Compound & Space group & System & Method & Remark & Hf-177 isotropic HFCC [MHz] & ¹⁷⁷Hf anisotropic hyperfine parameter b (A∥ = a + 2b) [MHz] \\
\hline
monoclinic HfO$_{2}$ & - & barium–tungsten complex ($\mathrm{Ba_{Hf}}$–$\mathrm{W_{Hf}}$), charge +1, spin 1/2, about C1 symmetry, nucleus: Hf with 7 O at 2.00 to 2.79 Å, 2.79 Å from the atom with the most spin & HSE & a lower, rearranged state exists; the isotropic part lacks core polarization & -14.4 & 0.33 \\
ordered Hf$_{0.5}$Zr$_{0.5}$O$_{2}$ & #7 & carbon–lanthanum complex ($\mathrm{C_{O}}$–$\mathrm{La_{Zr}}$), polar orthorhombic phase, Hf and Zr in alternate (001) planes, charge 0, spin 1/2, on the O site with 1 Hf and 2 Zr at a mean 2.11 Å, about C1 symmetry, nucleus: Hf with 6 O at 1.99 to 2.28 Å and 1 C at 2.16 Å, 2.16 Å from the atom with the most spin & r2SCAN on HSE06 geometries & the isotropic part lacks core polarization & -16.9 & 0.54 \\